optB88-vdW//rev-vdW-DF2 gives the reaction cyclo[C(CH2CH3)CH(O)CHCHCH]* → (EtCp)* + O* on Rh(100) (remark: the same calculation in rev-vdW-DF2 missed its lab check) an ETS − EIS, with the adsorbed reactant as initial state of 0.69 eV.
hybrid DFT (HSE06) gives the point defect V(Zn) in zinc-blende ZnS (F-43m, no. 216) (net spin 1 μB at charge +1 and 0 μB at charge 0) (remark: such values missed their lab check) a ħΩ (charge +1, +1/0 configuration coordinate) of 14 meV, a Franck–Condon shift dFC in charge state 0, from the geometry of charge state +1 of 0.46 eV, an electron–phonon coupling strength (Huang–Rhys factor) in charge state 0, from the geometry of charge state +1 of 24, a ħΩ (charge 0, +1/0 configuration coordinate) of 17 meV and a 0 K emission peak width (FWHM) for capture of a CBM electron by the +1 charge state of 0.25 eV.